Calculated properties

- clean CoSi₂(111) surface with Si–Co–Si trilayer termination, B atom (bonded to 3 Cl, and to Co of the surface) of intact adsorbed BCl3, coverage 0.91 per nm²: r2SCAN on r2SCAN+rVV10 geometries (remark: at best metastable, as a reacted form is lower) ground-state q_Bader(B) 1.18 e, net Bader charge of the core-ionized boron atom, core-hole charge included 0.11 e, extra electrons in the adsorbate's Bader volumes with the core hole relative to the ground state (overestimate of charge transfer) 0.94
- bare (100)-oriented germanium surface with asymmetric dimers in a primitive (2×2) pattern, B atom (in B2H6; bonded to 4 H) of reacted B2H6 (rearranged), coverage 0.78 per nm²: r2SCAN on r2SCAN+rVV10 geometries (remark: other products may be lower) ground-state q_Bader(B) 1.74 e, net Bader charge of the core-ionized boron atom, core-hole charge included -0.04 e, extra electrons in the adsorbate's Bader volumes with the core hole relative to the ground state (overestimate of charge transfer) 0.39
- TaN [P6̄m2], boron at an interstitial site (Bᵢ), most stable site, B takes a site of N and pushes that atom out, B next to 1 N, host N displaced off the lattice sites: r2SCAN meta-GGA B Bader charge -0.49 e, B Bader volume 8.4 Å³
- cubic BN, hydrogen-vacancy pair (Hᵢ–V_N), charge 0: r2SCAN meta-GGA B Bader charge (one atom, 1.4 Å from the defect center) 2.05 e, avg. Bader charge (3 B sites, 1.8 Å from defect center) 1.78 e, avg. Bader charge (3 N sites, 2.4 Å from defect center) -2.20 e, avg. Bader charge (6 N sites, 2.5 Å from defect center) -2.19 e, avg. Bader charge (2 N sites, 2.9 Å from defect center) -2.24 e, avg. Bader charge (3 B sites, 3.7 Å from defect center) 2.20 e
- bare C54-TiSi2(001), B atom (in B2H6; bonded to 4 H, and to Ti of the surface) of reacted B2H6 (rearranged), coverage 0.64 per nm²: r2SCAN on r2SCAN+rVV10 geometries (remark: the thin slab distorts; the surface is metastable, as it has a lower form; other products may be lower) ground-state q_Bader(B) 1.72 e, net Bader charge of the core-ionized boron atom, core-hole charge included -0.14 e, extra electrons in the adsorbate's Bader volumes with the core hole relative to the ground state (overestimate of charge transfer) 0.54
- beta-Si₃N₄ [P6₃/m], phosphorus-boron pair (PSi–BSi), charge 0, atom: B with 4 N at 1.56 to 1.77 Å, part of the defect: r2SCAN meta-GGA B Bader charge q (ground state) 2.22 e
- clean (0001) surface of cobalt, B atom (in B2H5; bonded to 3 H and B, and to 3 Co of the surface; one of 2 alike) of reacted B2H6 (split into B2H5 (on Co) and H (on Co)), coverage 1.19 per nm²: r2SCAN on r2SCAN+rVV10 geometries (remark: other products may be lower) ground-state q_Bader(B) 1.16 e, net Bader charge of the core-ionized boron atom, core-hole charge included -0.49 e, extra electrons in the adsorbate's Bader volumes with the core hole relative to the ground state (overestimate of charge transfer) 0.92, difference between the highest and lowest initial-state B 1s shifts of like atoms 0.08 eV
- AlN(0001), with NH2 on three in four of the top Al atoms and NH3 on the rest, B atom (bonded to 3 F, and to N of the surface) of intact adsorbed BF3, coverage 1.00 per nm²: r2SCAN on r2SCAN+rVV10 geometries (remark: the slab has an unscreened polarization field) ground-state q_Bader(B) 2.43 e, net Bader charge of the core-ionized boron atom, core-hole charge included 2.11 e, extra electrons in the adsorbate's Bader volumes with the core hole relative to the ground state (overestimate of charge transfer) 0.62
- clean monoclinic HfO₂(1̄11) surface, B atom (in B2H6; bonded to 4 H, and to Hf of the surface) of reacted B2H6 (rearranged), coverage 0.76 per nm²: r2SCAN on r2SCAN+rVV10 geometries (remark: other products may be lower) ground-state q_Bader(B) 1.75 e, net Bader charge of the core-ionized boron atom, core-hole charge included -0.06 e, extra electrons in the adsorbate's Bader volumes with the core hole relative to the ground state (overestimate of charge transfer) 0.23
- non-crystalline Al₂O₃ carrying 7.2 fluorine atoms per nm² of surface, B atom (bonded to 3 F, and to O of the surface) of intact adsorbed BF3, coverage 0.90 per nm²: r2SCAN on r2SCAN+rVV10 geometries (remark: one small patch, and a learned potential made the glass; the surface is metastable, as it has a lower form; a bond of the surface opens) ground-state q_Bader(B) 2.45 e, net Bader charge of the core-ionized boron atom, core-hole charge included 2.28 e, extra electrons in the adsorbate's Bader volumes with the core hole relative to the ground state (overestimate of charge transfer) 0.49
- SiC [P63mc], B on C's site at the quadruple Shockley stacking fault (4,4) on (0001), 4H polytype, Zhdanov numbers counted towards the Si face, charge -1: r2SCAN (VASP) net atomic charge of B from Bader analysis, site nearest the fault plane -2.6 e, minimum B–Si separation for the site nearest the fault plane 1.903 Å, off-site shift Δr(B) at the site closest to the fault 0.00 Å, boron Bader net charge away from the fault (bulk-like site) -2.6 e, shortest B–Si bond length far from the fault 1.906 Å, off-site shift Δr(B) at a site remote from the fault 0.01 Å
- low quartz (SiO₂), boron at an interstitial site (Bᵢ), charge +1, atom: B with 3 O at 1.31 to 1.52 Å, part of the defect: r2SCAN meta-GGA (remark: the vacancy's electrons may be shared out unevenly) B Bader charge q (ground state) 2.37 e
- TiN [Fm-3m], B on N's site at the top of the slip by 1/2[1-10] on (110): r2SCAN meta-GGA net atomic charge of B from Bader analysis, site nearest the fault plane -1.66 e, d_NN(B), site closest to fault plane 2.036 Å, boron Bader net charge away from the fault (bulk-like site) -1.79 e, distance between B and its closest neighboring atom, far from the fault 2.116 Å, ΔV_rel at a site remote from the fault plane 3.2 Å³
- amorphous TiN with one added B atom, relaxed from the largest voids, mean over sites: r2SCAN meta-GGA (remark: a learned potential made the glass) Bader charge of B at the saddle point of the lowest-barrier hop 1.36 e, V_B(B) at the TS of the lowest-E_a hop 4.7 Å³, atomic magnetic moment of B at the saddle of the minimum-barrier hop 0.0 μ_B, nearest-neighbour distance of B at the saddle point of the lowest-barrier hop 1.44 Å
- InSb [F4̄3m], B_In at the (111) intrinsic stacking fault, charge 0: r2SCAN (VASP) net atomic charge of B from Bader analysis, site nearest the fault plane -0.3 e, minimum B–Sb separation for the site nearest the fault plane 2.382 Å, off-site shift Δr(B) at the site closest to the fault 0.03 Å, boron Bader net charge away from the fault (bulk-like site) -0.3 e, shortest B–Sb bond length far from the fault 2.390 Å, off-site shift Δr(B) at a site remote from the fault 0.00 Å
- amorphous Ti₄₂C₁₇N₄₁ with one added B atom, relaxed from the largest voids, mean over sites: r2SCAN meta-GGA (remark: a learned potential made the glass) Bader charge of B at the saddle point of the lowest-barrier hop 1.64 e, V_B(B) at the TS of the lowest-E_a hop 4.6 Å³, atomic magnetic moment of B at the saddle of the minimum-barrier hop 0.0 μ_B, nearest-neighbour distance of B at the saddle point of the lowest-barrier hop 1.38 Å
- sinoite (Si₂N₂O), nitrogen-boron pair (NO–BSi), charge +2, atom: B with 3 N at 1.38 to 1.48 Å, part of the defect: r2SCAN meta-GGA (remark: the ground state's spin is unsure; the vacancy's electrons may be shared out unevenly) B Bader charge q (ground state) 2.23 e
- Nb [Im3̄m], B in an interstitial site at the coherent twin boundary with (112) twin plane, after sliding sideways from the ideal structure: r2SCAN meta-GGA boron Bader net charge at the most energetically favourable site within the fault -1.54 e, nearest-neighbor distance of B at the most stable fault site 2.117 Å, boron Bader net charge away from the fault (bulk-like site) -1.57 e, distance between B and its closest neighboring atom, far from the fault 2.104 Å, ΔV_rel at a site remote from the fault plane 10.8 Å³
- RuAl [Pm3̄m], one B atom captured by the Al monovacancy, B next to 8 Ru and 6 Al: r2SCAN meta-GGA B Bader charge -0.19 e, B Bader volume 8.6 Å³
- clean (110) surface of tungsten, B atom (bonded to 4 H and B) of intact adsorbed B2H6, coverage 0.88 per nm²: r2SCAN on r2SCAN+rVV10 geometries (remark: partly dissociated, with a bond stretched by over 18%; at best metastable, as a reacted form is lower) ground-state q_Bader(B) 1.77 e, net Bader charge of the core-ionized boron atom, core-hole charge included -0.24 e, extra electrons in the adsorbate's Bader volumes with the core hole relative to the ground state (overestimate of charge transfer) 0.79
- clean (110) surface of molybdenum, B atom (bonded to 3 F, and to 3 Mo of the surface) of intact adsorbed BF3, coverage 0.89 per nm²: r2SCAN on r2SCAN+rVV10 geometries ground-state q_Bader(B) 1.69 e, net Bader charge of the core-ionized boron atom, core-hole charge included 1.35 e, extra electrons in the adsorbate's Bader volumes with the core hole relative to the ground state (overestimate of charge transfer) 0.81
- Si(100)-(2×1), with one H on each dimer atom, B atom (bonded to 4 H, and to Si of the surface) of intact adsorbed BH3, coverage 0.85 per nm²: r2SCAN on r2SCAN+rVV10 geometries ground-state q_Bader(B) 1.70 e, net Bader charge of the core-ionized boron atom, core-hole charge included -0.20 e, extra electrons in the adsorbate's Bader volumes with the core hole relative to the ground state (overestimate of charge transfer) 0.28
- Pt [Fm-3m], B migration by the interstitial mechanism, at the highest saddle for diffusion in three dimensions, B next to 4 Pt: r2SCAN meta-GGA (remark: run without spin, though r2SCAN would give the crystal moments) B Bader charge 1.21 e, B Bader volume 3.9 Å³
- bare amorphous InGaZnO4, B atom (in a molecule with no bond to the surface; bonded to 4 H and B; one of 2 alike) of intact adsorbed B2H6, coverage 0.86 per nm²: r2SCAN on r2SCAN+rVV10 geometries (remark: one small patch, and a learned potential made the glass; at best metastable, as a reacted form is lower) ground-state q_Bader(B) 1.83 e, net Bader charge of the core-ionized boron atom, core-hole charge included -0.05 e, extra electrons in the adsorbate's Bader volumes with the core hole relative to the ground state (overestimate of charge transfer) 0.24, difference between the highest and lowest initial-state B 1s shifts of like atoms 0.32 eV